Computed values

Compound  Symmetry  Case  Theory  Remark  Result
Na4HgP2  No. 166  substitutional La impurity at the Hg site (La_{Hg})  DD-RSH-CAM  further charges may be stable  trap level Et − Ev (+1/0) 1.62 eV; trap depth Ec − Et (+1/0) 0.49 eV; trap level Et − Ev (0/−1) 1.73 eV; trap depth Ec − Et (0/−1) 0.38 eV
Ca3WO6  P21/c  W vacancy  r²SCAN with HSE06 band edges  -  trap level Et − Ev (+3/+2) 1.35 eV; trap depth Ec − Et (+3/+2) 3.33 eV; trap level Et − Ev (−4/−6) 3.76 eV; trap depth Ec − Et (−4/−6) 0.92 eV
platinum disulphide  No. 166  missing S atom (v_{S})  DD-RSH-CAM  -  trap level Et − Ev (−1/−2) 2.04 eV; trap depth Ec − Et (−1/−2) 0.10 eV
Zr3TiO8  No. 121  substitutional Nb impurity at the Ti site (Nb_{Ti})  r²SCAN with HSE06 band edges  further charges may be stable  trap level Et − Ev (+1/0) 4.36 eV; trap depth Ec − Et (+1/0) 0.77 eV